Computed values

compound	symmetry	system	functional	remark	binding energy of interstitial H to the vacancy (positive if they attract, without zero-point energy) [eV]	binding energy of interstitial H to the vacancy (positive if they attract, with zero-point energy from r2SCAN) [eV]
Nb4N3	I4/mmm	V_Nb–H complex, the lowest of the inequivalent Nb sites, H next to 5 Nb	PBEsol on rescaled r2SCAN geometries	not checked against measurements	-0.05	-0.04
HfB2 (hafnium diboride)	P6/mmm	V_B–H complex, H next to 1 B	PBEsol on rescaled r2SCAN geometries	not checked against measurements	1.92	2.00